DFT results

gaseous SiMeI3⁻, doublet, anion of: triiodo(methyl)silane
functional: ωB97X-D3(BJ)
minimum I atomic spin population (Hirshfeld): 0.10
maximum Hirshfeld net spin (α − β) at any one iodine centre: 0.24